compound  symmetry  theory  remark  bulk over shear modulus  longitudinal sound speed [km/s]  transverse sound speed [km/s]  mean sound speed [km/s]  Debye temperature [K]  minimum lattice thermal conductivity [W/(m K)]
Nb3Te2  P21/m  DFT-r2SCAN  metallic, and in good metals electrons carry most of the heat  1.94  4.42  2.45  2.73  287  0.65